Computed values

formula & space group & method & plasma frequency [eV] & rms Fermi velocity [×10⁵ m/s] & resistivity times mean free path [×10⁻¹⁶ Ω m²] & lowest plasma frequency [eV] & highest plasma frequency [eV] & resistivity times mean free path along best axis [×10⁻¹⁶ Ω m²] \\
\hline
TiAl14 & P42/mnm & r2SCAN & 5.01 & 6.29 & 13.7 & 4.17 & 6.35 & 9.09 \\